Computed values

According to r2SCAN, CaPtO3 (calcium platinum oxide) (R-3) (no spin) has an E_f of -1.7 eV per atom.

According to r2SCAN, the Li-Cu compound LiCu3 (P63/mmc) has an E_f of 0.0 eV per atom.

According to r2SCAN+rVV10, W2TeSe3 (Pm) has an E_f of -0.4 eV per atom.

According to r2SCAN, Al7O9 (P-3) has an E_f of -3.0 eV per atom.

According to r2SCAN, Hf2Sn2C (hafnium tin carbide) (P-3m1) has an E_f of -0.5 eV per atom.

According to r2SCAN, MgEu4C3P2 (Pnma) has an E_f of -0.7 eV per atom.

At the r2SCAN level, Zn15Co16TiS32 (zinc cobalt titanium sulfide) (P-4) shows an E_f of -0.7 eV per atom.

At the r2SCAN+rVV10 level, WCoB (tungsten cobalt boride) (Pnma) shows an E_f of -0.4 eV per atom.

According to vdW-DF-cx, Sr4Te3Cl2 (P-3m1) has an E_f of -2.1 eV per atom.

According to r2SCAN, Ag2PbSe3 (silver lead selenide) (Cc) has an E_f of -0.2 eV per atom.

At the r2SCAN+rVV10 level, SnSe2 (Pca21) shows an E_f of -0.4 eV per atom. When SnSe2 (P-3m1) is measured, the formation enthalpy is -124.7 kJ/mol (298 K).

At the r2SCAN level, Ti2CsOTe2 (P4/mmm) shows an E_f of -1.7 eV per atom.

According to r2SCAN, V7BiSr8K8O32 (P1) has an E_f of -2.7 eV per atom.

According to r2SCAN, Na3Cd2SbO6 (C2/m) has an E_f of -1.7 eV per atom.

According to r2SCAN, Ba4Nb6O13 (barium niobium oxide) (P4mm) has an E_f of -2.8 eV per atom.

According to r2SCAN+U, InMn2SbO6 (R3) has an E_f of -1.9 eV per atom.